| Compound | System | Theory | Remark | Energy of the transition state relative to the gas-phase reactant [eV] |
|---|---|---|---|---|
| HCOOH(a) → COOH(a) + H(a) on the Mo(110) surface with a preadsorbed bromine density of 5.3 atoms/nm² | 1.12 nm² cell | rev-vdW-DF2 | this method missed its lab check on clean surfaces' barriers; the barrier may be too high, as the path starts above the reactants' lowest state; the layer rearranges into a higher form than its reference, and a lower one may exist; any barrier to entering the layer is left out | -0.64 |